DFT results

gaseous Ni(OH)(acac) (name: (acetylacetonato)(hydroxo)nickel) was studied in B2GP-PLYP-D3(BJ)//ωB97X-D3(BJ) (remark: not checked against measurements), where its ionization energy without geometry relaxation equals 9.02 eV.

Within DFT (PBEsol), a Sn atom occupying a Si lattice site in B20 cobalt monosilicide (No. 198) (remark: not checked against measurements) is found to have a V_rel of 9.5 Å³, a strain derivative of the formation energy under tensile biaxial strain in the (001) plane of -175 meV/% and a strain derivative of the defect formation energy under uniaxial tension along [100] of -63 meV/%.

Within optB88-vdW//r2SCAN+rVV10, the reaction Mo(NtBu)2(NMe2)2 → Mo(NtBu)2(NMe2)* + NMe2* (Mo(NtBu)2(NMe2)2 = bis(tert-butylimido)bis(dimethylamido)molybdenum) at a full inhibitor layer of butanethiol (bound by BuSH → C4H9S* + ½ H2; 5.9 per nm²) on bare Mo(110) slab (supercell area of 1.54 nm²) (remark: not checked against measurements; a surface atom is drawn up, over an unknown barrier; its electronic state is in doubt; the top may be a constrained point on the way into the layer) is found to have a ΔETS (vs. separated reactants) of 6.99 eV and a change in transition-state energy on inhibition, inhibited minus uninhibited, most favourable site on each surface of 11.01 eV.

Mg4Rh7As6 (No. 229) (after r2SCAN structural relaxation) was studied in LAK, where its Sharvin conductance per unit area through the (001) plane equals 0.251 ×10¹⁵ S/m², its Sharvin conductance per unit area through the (110) plane equals 0.264 ×10¹⁵ S/m² and its Sharvin conductance per unit area through the (111) plane equals 0.271 ×10¹⁵ S/m².